| crystal | symmetry | system | method | remark | change in the work of rigid separation from the pure host value, per rhodium atom [eV] | maximum traction under rigid separation (estimated at the r2SCAN peak-traction opening) [GPa] | estimated change in peak cohesive stress (σ_max − σ_max,pure)/σ_max,pure at the r2SCAN peak-traction opening [%] |
|---|---|---|---|---|---|---|---|
| copper (Cu) | Fm-3m | decohesion at a (100) layer of rhodium atoms substituting for copper, Rh areal density 3.92 nm⁻², i.e. 1 per 4 in-plane primitive cells, uncharged cell, interlayer spacing 1.79 Å at the cut | PBEsol on rescaled r²SCAN geometries | not checked against measurements | 0.44 | 27.1 | 8.8 |